compound, system, functional, remark, triplet energy relative to the singlet (without ZPE) [eV]
gaseous Mo(EtCp)(CO)2⁻, "singlet, anion of: dicarbonyl(ethylcyclopentadienyl)molybdenum", ωB97M-V//ωB97X-D3(BJ), -, 0.22
gaseous AlMe(hfac)⁻, "singlet, anion of: (hexafluoroacetylacetonato)(methyl)aluminium", r2SCAN-D4//ωB97X-D3(BJ), a ground state's spin is unsure, -0.03
gaseous YH2⁻, "singlet, anion of: yttrium dihydride", B2GP-PLYP-D3(BJ)//ωB97X-D3(BJ), -, 0.44
gaseous CrOCl3⁺, "singlet, cation of: trichlorooxochromium", r2SCAN-D4//ωB97X-D3(BJ), -, 2.21
gaseous Sc(OMe)2⁻, "singlet, anion of: dimethoxoscandium", PBE0-D3(BJ)//ωB97X-D3(BJ), -, 0.46
gaseous ZrCl2(OMe)⁻, "singlet, anion of: dichloro(methoxo)zirconium", r2SCAN-D4//ωB97X-D3(BJ), -, 0.11
gaseous IrMeF⁺, "singlet, rearranged, cation of: fluoro(methyl)iridium", ωB97M-V//ωB97X-D3(BJ), -, 0.52
gaseous ZrO(OH)⁻, "singlet, anion of: hydroxooxozirconium", PBE0-D3(BJ)//ωB97X-D3(BJ), -, 0.36
gaseous IrOCl2⁺, "singlet, cation of: dichlorooxoiridium", PBE0-D3(BJ)//ωB97X-D3(BJ), -, 0.13
gaseous Rh(cod)⁻, "singlet, anion of: (1,5-cyclooctadiene)rhodium", ωB97M-V//ωB97X-D3(BJ), a ground state's spin is unsure, 0.01
gaseous HfCp2Me⁻, "singlet, anion of: bis(cyclopentadienyl)(methyl)hafnium", ωB97M-V//ωB97X-D3(BJ), more diffuse functions might bind the anion more, 0.21
gaseous IrO2⁺, "singlet, cation of: iridium dioxide", PBE0-D3(BJ)//ωB97X-D3(BJ), -, 0.24